1. MgNiSn2 (space group Cmcm, orthorhombic): DFT-r2SCAN (ρλ)_max (worst transport axis) 17.6 ×10⁻¹⁶ Ω m²
2. NdZn11 (space group I41/amd, tetragonal): DFT-r2SCAN (ρλ)_max (worst transport axis) 25.2 ×10⁻¹⁶ Ω m²
3. Sc6ZrIn (space group P4/mmm): DFT-r2SCAN (ρλ)_max (worst transport axis) 34.3 ×10⁻¹⁶ Ω m²
4. CuPtAsO6 (space group C2/c): r2SCAN+U (ρλ)_max (worst transport axis) 66.4 ×10⁻¹⁶ Ω m², spin polarization of the current -100 %
5. PdCu2AgAu (space group C2/m, monoclinic): DFT-r2SCAN (ρλ)_max (worst transport axis) 12.1 ×10⁻¹⁶ Ω m²
6. Ca2Rh3P3 (space group Pmmn, orthorhombic): DFT-r2SCAN (ρλ)_max (worst transport axis) 29.2 ×10⁻¹⁶ Ω m²
7. Li3TiPt4 (space group I4/mmm, tetragonal): DFT-r2SCAN (ρλ)_max (worst transport axis) 15.5 ×10⁻¹⁶ Ω m²
8. VMn2Ga5 (space group I4/mmm): DFT-r2SCAN (ρλ)_max (worst transport axis) 21.6 ×10⁻¹⁶ Ω m², spin polarization of the current 35 %
9. LaNiSi (space group I41md, tetragonal): DFT-r2SCAN (ρλ)_max (worst transport axis) 33.2 ×10⁻¹⁶ Ω m²
10. AgAu14Sn (space group P4/mmm, tetragonal): DFT-r2SCAN (ρλ)_max (worst transport axis) 11.7 ×10⁻¹⁶ Ω m²
11. Sc6CoZn3 (space group P21/m, monoclinic): DFT-r2SCAN (ρλ)_max (worst transport axis) 48.4 ×10⁻¹⁶ Ω m², spin polarization of the current 9 %
12. Ba2AgIn4Sn3 (space group P-4m2): DFT-r2SCAN (ρλ)_max (worst transport axis) 113 ×10⁻¹⁶ Ω m²